When ZrTe₃ (space group P2₁/m, No. 11) (scheme: MBD-FI, parts: layers) is calculated with the tool for HSE06 with many-body dispersion, the exfoliation energy in HSE06 without a dispersion term is 2.7 meV/Å².
When a Bᵢ center in Hf₄N₃ (space group R3m, No. 160) is calculated with r2SCAN, the binding energy of one added B atom is 1.45 eV, the volume that one added B atom takes up is 5.7 Å³ and the change of the cell's net moment with one B atom added is -3.31 μB.
When monoclinic Y₂WO₆ is calculated with HSE06, the calculated band gap is 4.86 eV.
We ran r2SCAN, against HSE06's band edges on a Coᵢ center in beta-TaON (space group P2₁/c, No. 14) and found that its defect's donor level, below the conduction-band bottom is 0.79 eV, its defect's acceptor level, above the valence-band top is 2.96 eV and its defect's deepest level, from the nearer band edge is 1.56 eV.
When the (100) facet of AuCu3-type UGe₃ (slab: large) is calculated with RPBE, the adsorption energy of CH3 by RPBE is 0.59 eV.
We ran r2SCAN+rVV10 on AgPN₂ (space group I-42d, No. 122) and found that its density is 6.33 g/cm³, its energy above competing phases is 86 meV/atom and its cohesive energy is 4.30 eV/atom.
We ran r2SCAN on Zn₂MnTa₂O₈ (space group C2/c, No. 15) and found that its shear modulus is 52 GPa and its Young's modulus is 140 GPa.
We ran PBEsol on Rb₁₆K₇CuRh₈Cl₄₈ (space group Cm, No. 8) and found that its magnetic moment is 0.00 μB per atom.
When MoAlB MAB phase is calculated with r2SCAN, the density is 6.41 g/cm³, the energy above competing phases is -44 meV/atom, the cohesive energy is 5.61 eV/atom and the states at Fermi level is 0.22 per eV per atom. In the lab, it shows a density of 6.373 g/cm³.
We ran r2SCAN+rVV10 on ordered MgTe₀.₇₅S₀.₂₅ (space group P-43m, No. 215) and found that its magnetic moment is 0.00 μB per atom.
We ran r2SCAN on Ti₄MoTe₄ (space group I4/m, No. 87) and found that its formation energy is -0.74 eV per atom.
We ran DD-RSH-CAM with spin-orbit coupling on CdInAsS (space group R3m, No. 160) and found that its calculated excess of the least direct gap over the band gap by DD-RSH-CAM is 0.00 eV.
When LiInO2 (space group I41/amd) is calculated with r2SCAN, the volume is 10.9 Å³ per atom.
When CuMgGaTe3 (space group Cm) is calculated with r2SCAN, the electronic permittivity by r2SCAN is 8.78.
We ran r2SCAN on LaCu₃Si₂ (space group P6/mmm, No. 191) and found that its density is 6.68 g/cm³, its energy above competing phases is 228 meV/atom, its cohesive energy is 4.44 eV/atom and its states at Fermi level is 0.26 per eV per atom.
When Zr₂V₂C₃ (space group C2/m, No. 12) is calculated with r2SCAN, the shear modulus is 135 GPa and the Young's modulus is 332 GPa.